(101̄1) cleavage of Re [P6₃/mmc] (cleaved between atomic layers spaced 1.75 Å apart) was studied in r2SCAN (remark: in r2SCAN the structure is unstable, or nearly so, even before it's strained), where its unrelaxed E_sep (opening δ = 1.05 Å) equals 4.137 J m-2, its unrelaxed E_sep (opening δ = 1.4 Å) equals 5.294 J m-2, its unrelaxed E_sep (opening δ = 1.9 Å) equals 6.351 J m-2, its unrelaxed E_sep (opening δ = 2.6 Å) equals 7.034 J m-2, its unrelaxed E_sep (opening δ = 3.6 Å) equals 7.325 J m-2 and its unrelaxed cleavage energy at full separation equals 7.405 J m-2.
Within r2SCAN, cleavage through a sheet of Sn on Mo sites in the (100) plane of Mo [Im-3m] (2.52 Sn per nm² or 1 per 4 primitive cells of the plane, neutral cell, cut between atomic planes 1.58 Å apart) (remark: r2SCAN probably overstates the clean faces' magnetism) is found to have an unrelaxed E_sep (opening δ = 0.25 Å) of 0.408 J m-2, an unrelaxed E_sep (opening δ = 0.45 Å) of 1.048 J m-2, an unrelaxed E_sep (opening δ = 0.65 Å) of 1.781 J m-2, an unrelaxed E_sep (opening δ = 0.9 Å) of 2.683 J m-2, an unrelaxed E_sep (opening δ = 1.4 Å) of 4.152 J m-2 and an unrelaxed E_sep (opening δ = 2.2 Å) of 5.477 J m-2.
Within r2SCAN, decohesion at a (100) layer of phosphorus atoms substituting for nitrogen in TiN [Fm3̄m] (P at 2.79 atoms per nm² = 1 per 4 primitive cells of the plane, no net charge, fracture between atomic planes spaced 2.12 Å, Ti+N-terminated on both sides) is found to have an unrelaxed E_sep (opening δ = 2.2 Å) of 2.791 J m-2 and an unrelaxed cleavage energy at full separation of 3.073 J m-2.
Within r2SCAN, (110) cleavage of Ir [Fm3̄m] (cleaved between atomic layers spaced 1.36 Å apart) (remark: r2SCAN probably overstates the clean faces' magnetism) is found to have an unrelaxed E_sep (opening δ = 0.15 Å) of 0.211 J m-2, an unrelaxed E_sep (opening δ = 0.3 Å) of 0.688 J m-2, an unrelaxed E_sep (opening δ = 0.45 Å) of 1.276 J m-2, an unrelaxed E_sep (opening δ = 0.52 Å) of 1.562 J m-2, an unrelaxed E_sep (opening δ = 0.6 Å) of 1.888 J m-2 and an unrelaxed E_sep (opening δ = 0.8 Å) of 2.680 J m-2.
Decohesion at a (111) layer of titanium atoms substituting for rhodium in Rh [Fm3̄m] (4.0 Ti atoms/nm² (1 per 4 primitive surface cells), charge-neutral supercell, cleaved between atomic layers 2.19 Å apart) was studied in r2SCAN (remark: r2SCAN probably overstates the clean faces' magnetism), where its unrelaxed E_sep (opening δ = 0.25 Å) equals 0.435 J m-2, its unrelaxed E_sep (opening δ = 0.45 Å) equals 1.096 J m-2, its unrelaxed E_sep (opening δ = 0.49 Å) equals 1.236 J m-2, its unrelaxed E_sep (opening δ = 0.65 Å) equals 1.789 J m-2, its unrelaxed E_sep (opening δ = 0.9 Å) equals 2.567 J m-2 and its unrelaxed E_sep (opening δ = 1.4 Å) equals 3.677 J m-2.
Cleavage fracture along a (100) sheet of H_i defects in Ga₂O₃ [C2/m] (β-gallia type, setting with b < c < a and β = 104°, 2 H per 1×1 surface cell (11.29 per nm²), no net charge, cut where adjacent planes are 1.83 Å apart, O outermost on both sides) was studied in r2SCAN (remark: the guests' form in the crystal is probably only metastable), where its unrelaxed E_sep (opening δ = 0.25 Å) equals 0.144 J m-2, its unrelaxed E_sep (opening δ = 0.4 Å) equals 0.286 J m-2, its unrelaxed E_sep (opening δ = 0.45 Å) equals 0.334 J m-2, its unrelaxed E_sep (opening δ = 0.65 Å) equals 0.518 J m-2, its unrelaxed E_sep (opening δ = 0.9 Å) equals 0.704 J m-2 and its unrelaxed E_sep (opening δ = 1.4 Å) equals 0.942 J m-2.
Within r2SCAN, (112̄0) cleavage of Ni₂Al₃ [P3̄m1] (D5_13-type, Ni/Al termination on both fracture surfaces, cut across a 2.00 Å interplanar gap) is found to have an unrelaxed E_sep (opening δ = 1.05 Å) of 2.230 J m-2, an unrelaxed E_sep (opening δ = 1.4 Å) of 2.844 J m-2, an unrelaxed E_sep (opening δ = 1.9 Å) of 3.401 J m-2, an unrelaxed E_sep (opening δ = 2.6 Å) of 3.700 J m-2, an unrelaxed E_sep (opening δ = 3.6 Å) of 3.833 J m-2 and an unrelaxed cleavage energy at full separation of 3.863 J m-2.